DFT results

rock salt stannous selenide was studied in DFT-PBEsol (remark: doubtful; without LO-TO splitting), where its top zone-centre optical mode equals 38 cm⁻¹.